First-principles data

According to VASP (PBE-D3), LAU-type SiO2 at 235 K and 1 bar (Kr alone) has a migration barrier through the crystal of 6.94 RT and a log₁₀[K_H/(mmol g⁻¹ bar⁻¹)] of 2.15.

According to VASP (PBE-D3), AFI-BPO₄ (420 K, 7 bar) (adsorptive: pure CF₄) has a migration barrier through the crystal of 0.230 RT and a log₁₀[K_H/(mmol g⁻¹ bar⁻¹)] of -0.343.